MgPt2In (Pmm2, orthorhombic) by BEEF-vdW -> density of states within about 0.2 eV of the Fermi level 0.305 states/eV per atom, mean Fermi velocity 9.370 10⁵ m/s
LuCoPO (P4/nmm, tetragonal) by GGA-PBEsol -> density of states within about 0.2 eV of the Fermi level 0.314 states/eV per atom, spin polarisation near the Fermi level 24.88 %, largest spin moment on one atom 0.423 μB
VTl2F4 (I4/mmm, tetragonal), under biaxial strain of +0.8% in the (001) plane by rMS-RPBEl -> density of states within about 0.2 eV of the Fermi level 0.230 states/eV per atom, spin polarisation near the Fermi level 88.28 %, largest spin moment on one atom 2.640 μB
SrMgPdGe2 (I-4m2, tetragonal) by BLYP -> density of states within about 0.2 eV of the Fermi level 0.377 states/eV per atom
Hf3ZrC4 (P-6m2) by TM -> density of states within about 0.2 eV of the Fermi level 0.135 states/eV per atom
CoInSb (F-43m, cubic) by HISS -> density of states within about 0.2 eV of the Fermi level 0.394 states/eV per atom, mean Fermi velocity 7.969 10⁵ m/s
Sc2AlTl (Fm-3m, cubic) by WC -> density of states within about 0.2 eV of the Fermi level 0.657 states/eV per atom, mean Fermi velocity 2.967 10⁵ m/s
LaZrPd2Ge2 (P-3m1, trigonal) by r2SCAN meta-GGA -> density of states within about 0.2 eV of the Fermi level 0.461 states/eV per atom
AgInSn (Ima2, orthorhombic) by r2SCAN+rVV10 -> density of states within about 0.2 eV of the Fermi level 0.387 states/eV per atom
Mn4GaAl (Cmmm, orthorhombic) by vdW-DF3-opt2 -> density of states within about 0.2 eV of the Fermi level 1.019 states/eV per atom
TiPdAl5 (P4/mmm, tetragonal) by HSE06 hybrid DFT -> density of states within about 0.2 eV of the Fermi level 0.337 states/eV per atom
Ge3Te4 (R-3m, rhombohedral) by DFT-LDA (remark: doubtful) -> density of states within about 0.2 eV of the Fermi level 0.526 states/eV per atom
BaFeRhP2 (I-4m2, tetragonal), +0.5% uniaxial deformation along [001] by r2SCAN+rVV10 -> density of states within about 0.2 eV of the Fermi level 0.371 states/eV per atom, energy relative to the unstrained cell 0.170 meV/atom, uniaxial stress, positive in tension 0.550 GPa
SrAuCuGe2 (I-4m2, tetragonal), under biaxial strain of +1.5% in the (001) plane by r2SCAN meta-GGA -> density of states within about 0.2 eV of the Fermi level 0.305 states/eV per atom, energy relative to the unstrained cell 3.496 meV/atom, mean in-plane stress, positive in tension 1.870 GPa
WTaN2 (P3m1, trigonal) by GGA-PBEsol -> density of states within about 0.2 eV of the Fermi level 0.761 states/eV per atom, mean Fermi velocity 2.837 10⁵ m/s, Drude plasma energy (mean over directions) 4.162 eV, Drude plasma energy (in the basal plane) 4.393 eV, Drude plasma energy (along c) 3.658 eV, resistivity times mean free path, ρλ (mean over directions) 9.396 10⁻¹⁶ Ω m²
LaAu2Pb2 (I4/mmm, tetragonal) by WC -> density of states within about 0.2 eV of the Fermi level 0.352 states/eV per atom
Cr2AlB (P63/mmc, hexagonal), +1.6% uniaxial deformation along [11-20] by HSE06 hybrid DFT -> density of states within about 0.2 eV of the Fermi level 0.172 states/eV per atom, energy relative to the unstrained cell 0.491 meV/atom, uniaxial stress, positive in tension 2.064 GPa
Nb2VMo (Fm-3m, cubic) by rSCAN -> density of states within about 0.2 eV of the Fermi level 1.248 states/eV per atom, mean Fermi velocity 4.942 10⁵ m/s
Ti4AlN2S (P-6m2, hexagonal) by HSE12s -> density of states within about 0.2 eV of the Fermi level 0.399 states/eV per atom, shear modulus (Hill average) 128.4 GPa, Young's modulus (Hill average) 313.6 GPa, elastic constant C11 330.3 GPa, elastic constant C12 105.4 GPa, elastic constant C13 113.2 GPa
Ta2CN (P3m1), -1% biaxial strain in the (0001) plane by r2SCAN meta-GGA -> density of states within about 0.2 eV of the Fermi level 0.542 states/eV per atom, mean Fermi velocity 3.678 10⁵ m/s, energy relative to the unstrained cell 2.678 meV/atom, mean in-plane stress, positive in tension -3.117 GPa
AlB2As2Sb (Imm2), on the lattice of GaB2As2Sb by r2SCAN meta-GGA -> density of states within about 0.2 eV of the Fermi level 0.069 states/eV per atom
CaHfNi2 (P4/mmm) by mBEEF -> density of states within about 0.2 eV of the Fermi level 0.591 states/eV per atom, mean Fermi velocity 4.167 10⁵ m/s
La2AsTe (P4/mmm, tetragonal) by SCAN -> density of states within about 0.2 eV of the Fermi level 0.386 states/eV per atom, mean Fermi velocity 6.850 10⁵ m/s
C54 titanium disilicide (Fddd, orthorhombic), -1.2% uniaxial deformation along [100] by GGA-PBEsol -> density of states within about 0.2 eV of the Fermi level 0.368 states/eV per atom, energy relative to the unstrained cell 1.929 meV/atom, uniaxial stress, positive in tension -3.953 GPa